compound & space group & case & theory & remark & result \\
\hline
ScTe2 & P-3m1, No. 164 & (0001) facet & DFT (LDA) & - & work function Φ 5.74 eV \\
CrTi2N3 & Immm & - & DFT (r2SCAN) & the magnetic order is undecided & largest site-resolved magnetic moment 2.23 Bohr magnetons; saturation magnetisation μ_0M_s 0.42 T; abs((N_↑ − N_↓)/(N_↑ + N_↓)) at E_F 16 %; energy of the lowest non-ferromagnetic order relative to the ferromagnetic state 3 meV per magnetic atom \\
Al2TiTe4 & R3m, No. 160 & - & rev-vdW-DF2 & - & net magnetization 0.00 μB/atom \\
Ti9O2N8 & R-3m & - & DFT-PBEsol & - & ΔH_f -2.08 eV/atom \\
hexagonal Laves phase Mg2Ir3Si & - & (10-12) facet & DFT (r2SCAN) & - & E_surf 1.66 J m⁻² \\
Bi12RhTa2ReO28 & P1, No. 1 & - & hybrid DFT (HSE06) & - & theoretical VBM–CBM gap 2.26 eV \\
Co6Ru2Al17Ge3 & Amm2, No. 38 & - & DFT (r2SCAN) & - & net magnetization 0.00 μB/atom \\
ordered CuAlTe0.5Se1.5 & Fmm2, No. 42 & - & HSE06+D3 & - & net magnetization 0.00 μB/atom \\
NaNbN2 & P2/c, No. 13 & - & DFT (r2SCAN) & - & volumetric mass density 4.92 g/cm³; decomposition energy (negative if stable) -147 meV/atom; E_coh per atom 5.27 eV/atom \\
EuAg23MgAl7F48 & P1, No. 1 & - & DFT (r2SCAN) & - & ΔH_f -2.34 eV/atom \\
RaMg2Sb2 & P-3m1, No. 164 & - & DFT (r2SCAN) & - & cell volume per atom 33.9 Å3/atom \\
BaCuB2O5 & C2 & - & hybrid DFT (HSE06) & - & theoretical VBM–CBM gap 3.88 eV \\
Ba3Pd2 & P63/mmc & - & DFT-PBEsol & - & cell volume per atom 33.9 Å3/atom \\
Na4Cu6Cd2As4S13 & I-42m, No. 121 & (110) facet & DFT (r2SCAN) & - & IP 4.41 eV \\
Sr4Ni3O10 & Pbca, No. 61 & - & DFT (r2SCAN) & - & shear modulus G 56 GPa; Young's modulus (Y) 144 GPa \\
CsTa14W2Si16N40 & Amm2, No. 38 & - & DFT (r2SCAN) & - & cell volume per atom 13.0 Å3/atom \\